DFT results

the third transition state in the aqueous cleavage of the Si-N bond of SiF3-NHSi(OH)3 (a cluster model of silicon nitride) by acid hydrolysis with H3O⁺ (3 further explicit waters, etchant at 1 mol/L, associative path; at this point: H transfer) was studied in B3LYP-D4/C-PCM, where its interatomic distance r(Si-N) for the bond to the departing group equals 1.794 Å and its unsigned wavenumber of the imaginary mode equals 598 cm^-1. Within RPBE//rev-vdW-DF2, the reaction Al(acac)* → Al* + acac* on Al-terminated NiAl(100) (acac: acetylacetonate) (remark: this method puts whole depositions too far uphill) is found to have a reaction energy relative to isolated adsorbed species, without coadsorbate interactions of -0.70 eV. Within HSE06 on r2SCAN geometries, an In atom (bonded to 6 O; 3.99 Å from the defect) at an O vacancy (charge +2; the missing O was bonded to 3 Ga; nearest metals Ga at 1.7 Å, Ga at 2.1 Å, Ga at 2.2 Å, Ga at 2.5 Å and Ga at 3.3 Å) in amorphous indium-gallium oxide (1:5 In:Ga) (remark: such values missed their lab check, which had only other elements; a learned potential made the glass) is found to have a ¹¹⁵In quadrupolar coupling constant C_Q of -247 MHz. Within B3LYP-D4/C-PCM, the second transition state in the aqueous cleavage of the Si-Ge bond of SiH(OH)2-GeH3 (a cluster model of SiGe) by OH⁻ with N(CH3)4⁺ (3 further explicit waters, etchant at 1 mol/L, its parts already together, associative path; at this point: Si-Ge breaks) is found to have an interatomic distance r(Si-Ge) for the bond to the departing group of 2.771 Å and an unsigned wavenumber of the imaginary mode of 94 cm^-1. oxygen-deficient antipolar Pbca Hf0.5Zr0.5O2 with cation fractions of 6.25% Al and 3.12% Ti compensated by vacancies at 1.56% of the oxygen positions (stress-free, one quasi-random Zr15Hf14Al2TiO63 cell) was studied in r2SCAN+rVV10, where its effective coordination number of aluminum equals 5.7, its average length of bonds to Al equals 1.969 Å, its effective coordination number of hafnium equals 6.7, its average length of bonds to Hf equals 2.126 Å, its effective coordination number of zirconium equals 6.7 and its average length of bonds to Zr equals 2.142 Å. substitutional Hf at the Si site 0.4 Å below the Sc-terminated ScSi(010) surface (axes c < a < b) was studied in rev-vdW-DF2 (remark: this method missed its lab check on pure metals; run without spin, though it may be magnetic; reference state: run without spin, though it may be magnetic), where its E_seg (vs. equivalent site 5.4 Å deep, negative when this site is preferred) equals -0.55 eV. The reaction Si-CH3 + CH3OH → Si-OCH3 + CH4 of one molecule with one Si-CH3 bond in methyl-terminated OSG (SiCOH) with Me/Si ≈ 0.33 (Si30C10O55H30 cell) (at one 1.83 Å bond picked as typical, with the attacked Si bonded to O at 1.61, O at 1.63, O at 1.65 and C at 1.83 Å, and the leaving C to 3 H and 1 Si at angles of 110°, 111° and 112° to the bond) was studied in PBE0-D3(BJ) on r2SCAN+rVV10 geometries (remark: the glass is a bond-switching model), where its calculated electronic gap of the cell at k = 0 before the gas molecule enters equals 8.08 eV, its calculated Eg(Γ) of the cell in the reactant complex equals 6.91 eV, its calculated Eg(Γ) at the transition state equals 7.14 eV and its calculated Γ–Γ gap of the periodic cell in the product configuration equals 7.82 eV. Within DFT-HSE06, the Nb_Ga defect in AlGaSb2 [P-4m2] (an ordered alloy) is found to have an only stable charge state q of 0.00 e.